Q: What does r2SCAN+rVV10 give for the band of the symmetric C-H stretch of CH3 bonded to Si (one mode per cell) at the reacting site after the step O-H* + SiMe2(NMe2)2 → O-SiMe(NMe2)2* + CH4 on α-cristobalite SiO2(101) with a single-silanol density of 4.9 nm⁻² (1.6 nm² cell) (remark: such values missed their lab check in r2SCAN+rVV10; the product may have lower forms)?
A: The ω_harm is 3011 cm^-1, the anharmonic vibrational frequency in the Morse approximation is 2884 cm^-1 and the harmonic wavenumber after deuteration (H → D) is 2164 cm^-1.

Q: What does r2SCAN+rVV10 give for the band of the Si-H stretch of SiH bonded to three Si (3 modes per cell) at the reacting site after the step BH3(g) → BH2* + H* (at two bonded surface atoms (bare Si and bare Si)) on otherwise H-covered Si(110) (1.3 nm² cell) (remark: the product may have lower forms)?
A: The harmonic freq. (intensity-weighted avg.) is 2155 cm^-1, the anharmonic vibrational frequency in the Morse approximation is 2076 cm^-1 and the harmonic wavenumber after deuteration (H → D) is 1550 cm^-1.